First-principles data

formula & case & method & remark & Bader charge of Hf (ground state) [e] & Bader charge of Hf (with the core hole, counting its charge) [e] \\
\hline
fluorinated monoclinic HfO2(-111), with 18.3 F per nm² & surface Hf atom (bonded to 4 O and 3 F; 2.7 Å below the adsorbate-free surface's top heavy atom) beside intact adsorbed SiMe3Cl, coverage 0.76 per nm² & r2SCAN on r2SCAN+rVV10 geometries & the surface is metastable, as it has a lower form; a bond of the surface opens & 2.67 & 2.84 \\